DFT results

elementary step CH3CH2I(ad) → C2H5(ad) + I(ad) on acac-modified Ru(0001) (ligand density 2.5 nm⁻²), 1.59 nm² cell, acac: acetylacetonate; rev-vdW-DF2 (remark: this method missed its lab check on clean surfaces' barriers; the clean surface's cell may differ in width); energy of the transition state less that on the clean surface, both relative to the gas: 0.12 eV
the reaction MoHCp(CO)3* → MoH(CO)3* + (Cp)* on Mo(110) precovered with 11.4 O per nm², 1.75 nm² cell; optB88-vdW//rev-vdW-DF2 (remark: the same calculation in rev-vdW-DF2 missed its lab check on clean surfaces' barriers; the layer has a lower arrangement that the search missed; the barrier may be far too high, as the path may not begin at the reactant's lowest pose; the layer rearranges into a higher form than its reference, and a lower one may exist; DFT didn't follow the whole path; the clean surface's value is doubtful); energy of the transition state less that on the clean surface, both relative to the gas: 4.12 eV
dissociation of AlI3* into AlI2* and I* on the Al-terminated θ-CuAl2(001) surface precovered with 8.2 Cl atoms/nm², A = 1.46 nm²; optB88-vdW//rev-vdW-DF2 (remark: the same calculation in rev-vdW-DF2 missed its lab check on clean surfaces' barriers; the surface itself rearranges; the layer rearranges into a higher form than its reference, and a lower one may exist; it binds differently on the clean surface; the clean surface's value is doubtful); energy of the transition state less that on the clean surface, both relative to the gas: 1.85 eV
dissociation of adsorbed SiCl4 into SiCl3* and Cl* on the Ru/Si-terminated (110) surface of CsCl-type RuSi at an extra Si precoverage of 14.4 nm⁻², A = 0.97 nm²; r2SCAN+rVV10//rev-vdW-DF2 (remark: the same calculation in rev-vdW-DF2 missed its lab check on clean surfaces' barriers; DFT didn't follow the whole path; the clean surface's value is doubtful; it binds differently on the clean surface); energy of the transition state less that on the clean surface, both relative to the gas: 0.47 eV